Q: What does r²SCAN give for the point defect Al_Ga in intermetallic Y5Ru2Ga [Fmmm, #69] (1 of 4 replaced)?
A: The density of states within about 0.4 eV of the Fermi energy is 0.722 states/eV per atom.

Q: What does GGA-PBEsol give for a two-dimensional (2D) nanosheet of Hf2VS4Te2?
A: The density of states within about 0.4 eV of the Fermi energy is 0.437 states/eV per atom, the spin polarization near the Fermi level is 58.33 % and the maximum site-projected spin moment is 1.302 Bohr magnetons.

Task: estimate the DFT-LDA result for the point defect C_N (site 3 of 3) in ordered W0.2Mo0.8N [P-6m2, #187] (1 of 20 replaced).
Answer: density of states within about 0.4 eV of the Fermi energy 0.539 states/eV per atom

Q: What does HSE give for the point defect Ti_V in intermetallic VRh3 [Pm-3m, #221] (doped with 25% titanium)?
A: The density of states within about 0.4 eV of the Fermi energy is 0.422 states/eV per atom.